DFT results

Task: estimate the DFT (PBEsol) result for a neutral antimony-on-palladium antisite defect (site 2 of 5) in Sc3Pd12Sb (space group P4/mmm) (32-atom cell).
Answer: mean density of states in a window of roughly ±0.4 eV centred on EF 0.522 states/eV per atom

Task: estimate the hybrid DFT (HSE06) result for MgPdNiIn (space group F-43m).
Answer: mean density of states in a window of roughly ±0.4 eV centred on EF 0.364 states/eV per atom